Computed values

With PBEsol, we obtain for the (111) SrH₂ surface (Fm3̄m) (d_slab = 13.5 Å) (remark: doubtful: it includes the strain energy of another functional's geometry) a surface formation energy of 0.4 J m-2. Calculations on the (112̄0) CoPtNi surface (P3m1) (d_slab = 6.5 Å) with PBEsol yield a surface formation energy of 2.4 J m-2. Calculations on the (010) TiPtNiAl₃ surface (Amm2) (d_slab = 3.9 Å) with PBE (remark: doubtful: it includes the strain energy of another functional's geometry) yield a surface formation energy of 1.7 J m-2. With PET-OMat-S (machine-learned potential), we obtain for the (010) surface of Si2GeN4 (P21/m) (4.5 Å film) a surface formation energy of 2.5 J m-2. Calculations on the (110) surface of AlN (F-43m) (10.8 Å film) with MEAM (force field) yield a surface formation energy of 1.8 J m-2. Calculations on the (11-20) surface of NaLuS2 (R-3m) (5.8 Å film) with PBE (remark: doubtful: it includes the strain energy of another functional's geometry) yield a surface formation energy of 1.0 J m-2. Calculations on the (100) surface of VWMoSi6 (Fmm2) (9.0 Å film) with PET-MAD-S 1.6 (machine-learned potential) yield a surface formation energy of 2.3 J m-2. With MACE-MPA-0 (machine-learned potential), we obtain for the (010) HfZr₂CN₂ surface (Immm) (d_slab = 9.2 Å) a surface formation energy of 1.7 J m-2. With SevenNet-l3i5+D3(BJ) (machine-learned potential), we obtain for the (112̄0) ordered Ga₀.₅Al₀.₅As surface (P3m1) (d_slab = 4.0 Å) a surface formation energy of 0.7 J m-2. Calculations on the (110) Rh₂CdPb₃ surface (Fmm2) (d_slab = 7.5 Å) with PBE yield a surface formation energy of 0.7 J m-2. With r2SCAN, we obtain for the (110) zinc-blende AlAs surface (F4̄3m) (d_slab = 10.1 Å) a surface formation energy of 0.9 J m-2. With PET-MAD-S 1.6 (machine-learned potential), we obtain for the (112̄0) CuPt-ordered GaAs₀.₅Sb₀.₅ surface (R3m) (d_slab = 4.2 Å) a surface formation energy of 0.5 J m-2. With PBE, we obtain for the (100) ordered TiGe₀.₅Si₁.₅ surface (C2) (d_slab = 8.4 Å) (remark: doubtful: it includes the strain energy of another functional's geometry) a surface formation energy of 1.7 J m-2. Calculations on the (110) Rb₂SiF₆ surface (Fm3̄m) (d_slab = 6.1 Å) with SevenNet-l3i5 (machine-learned potential) yield a surface formation energy of 0.2 J m-2. With PBEsol, we obtain for the (100) ordered MnSi₀.₅Ge₀.₅ surface (P2₁) (d_slab = 9.1 Å) a surface formation energy of 1.9 J m-2. With PBE+D3(BJ), we obtain for the (112̄0) Au₂AgSn surface (P6̄m2) (d_slab = 6.2 Å) (remark: doubtful: it includes the strain energy of another functional's geometry) a surface formation energy of 1.0 J m-2. With SevenNet-l3i5 (machine-learned potential), we obtain for the (001) sodalite-type MgO surface (d_slab = 6.6 Å) a surface formation energy of 2.1 J m-2. Experimentally, MgO (Fm-3m) has a surface energy of 1.2 J/m² ((001) face, extrapolated to 0 K). Calculations on the (001) WMoC surface (P2₁/c) (d_slab = 9.1 Å) with PBEsol yield a surface formation energy of 3.5 J m-2. Calculations on the (112̄0) Cs₂HF surface (R3̄m) (d_slab = 4.4 Å) with PET-MAD-S 1.6 (machine-learned potential) yield a surface formation energy of 0.2 J m-2. Calculations on the (100) BaMnGe surface (P4/nmm) (d_slab = 7.9 Å) with PBE (remark: doubtful: it includes the strain energy of another functional's geometry) yield a surface formation energy of 0.8 J m-2. With PBEsol, we obtain for the (101̄0) AuCu₃Sn₄ surface (P3̄m1) (d_slab = 11.0 Å) (remark: doubtful: it includes the strain energy of another functional's geometry) a surface formation energy of 0.9 J m-2. Calculations on the (112̄0) HfZrCN surface (R3m) (d_slab = 4.9 Å) with PBEsol yield a surface formation energy of 3.5 J m-2. Calculations on the (112̄0) HfTiC surface (R3m) (d_slab = 6.3 Å) with PBEsol yield a surface formation energy of 3.0 J m-2. With PBEsol, we obtain for the (010) CoNiGeSi surface (Pmc2₁) (d_slab = 17.5 Å) a surface formation energy of 2.3 J m-2. With MACE-MPA-0 (machine-learned potential), we obtain for the (112̄0) Ti₂CN surface (R3̄m) (d_slab = 6.0 Å) a surface formation energy of 3.2 J m-2. With PBE, we obtain for the (010) TiNbSi₄ surface (Amm2) (d_slab = 7.0 Å) (remark: doubtful: it includes the strain energy of another functional's geometry) a surface formation energy of 1.8 J m-2. Calculations on the (110) NbC surface (F4̄3m) (d_slab = 5.1 Å) with PBE yield a surface formation energy of 1.9 J m-2. Experimentally, NbC (Fm-3m) has a mean surface energy of 2.35 J/m². With PBEsol+D3(BJ), we obtain for the (112̄0) ordered CaSe₀.₅Te₀.₅ surface (R3̄m) (d_slab = 8.7 Å) (remark: doubtful: it includes the strain energy of another functional's geometry) a surface formation energy of 1.0 J m-2. Calculations on the (010) baddeleyite-type HfO₂ surface (d_slab = 5.1 Å) with LDA yield a surface formation energy of 3.0 J m-2. Calculations on the (112̄0) NbMoN₂ surface (P6̄m2) (d_slab = 8.9 Å) with AM05 (remark: doubtful: it includes the strain energy of another functional's geometry) yield a surface formation energy of 2.0 J m-2. Calculations on the (001) tetragonal PbWO₄ surface (d_slab = 14.9 Å) with PBE yield a surface formation energy of 0.3 J m-2. Calculations on the (110) surface of fluorite-type PtAl2 (Fm-3m) (6.3 Å film) with r2SCAN yield a surface formation energy of 1.5 J m-2.